DFT results

TPSS gives rhombohedral Ag$_{2}$TaNbO$_{6}$ in R3 ((0001)-plane biaxial strain: +3.6%) a calculated band gap E$_{g}$ of 1.92 eV.
DFT-HSE06 gives orthorhombic ordered Hf$_{0.5}$Ti$_{0.5}$O$_{2}$ in Pmn2$_{1}$ a calculated band gap E$_{g}$ of 5.02 eV. In experiments on Hf0.5Ti0.5O2 (orthorhombic, Pbcn), the optical gap is 3.42 eV (film, annealed, indirect allowed transition, XPS Hf:Ti 0.38:0.62, optical absorption).